First-principles data

Crystal & Case & Theory & Remark & log10 k (s⁻¹) for barrier crossing from the adsorbed state, 100 °C & log10 k (s⁻¹) for barrier crossing from the adsorbed state, 200 °C & log10 k (s⁻¹) for barrier crossing from the adsorbed state, 300 °C & log10 k (s⁻¹) for barrier crossing from the adsorbed state, 400 °C \\
\hline
α-cristobalite SiO2(101) with 4.9 single silanols per nm² & reaction O-Co(iPr-amd)* + H2O + H2O → O-Co(OH)* + HiPr-amd + H2O (co-reactant's ligand exchange; following O-H* + Co(iPr-amd)2 → O-Co(iPr-amd)* + HiPr-amd; the grafted Co is bonded to one O and one OH of the surface; iPr-amd = N,N'-diisopropylacetamidinato), 1.63 nm² cell & transition-state theory on RPBE//r2SCAN+rVV10 & r2SCAN+rVV10 missed its lab check on barriers; the products lie above the transition state; the reference surface isn't in its lowest form; the reference surface relaxed to a lower form & 10.5 & 10.8 & 11.0 & 11.1 \\